First-principles data

## an O vacancy near the interface of amorphous HfO2 on monolayer WS2, 5.1 Å into the amorphous HfO2 from interface 2, at a site bonded to 3 Hf
HSE06+D3(BJ) results
remark: one site in one model; one charge is only metastable; the defect moves or rebonds away from this site; not converged with the cell's size; a lower structure may be missing; this method missed its lab check
transition level above valence band of monolayer WS2 (+2/+1): 5.20 eV
transition level below conduction band of monolayer WS2 (+2/+1): -3.13 eV
transition level above valence band of amorphous HfO2 (+2/+1): 6.51 eV
transition level below conduction band of amorphous HfO2 (+2/+1): -0.96 eV
transition level above valence band of monolayer WS2 (+2/0): 3.77 eV
transition level below conduction band of monolayer WS2 (+2/0): -1.71 eV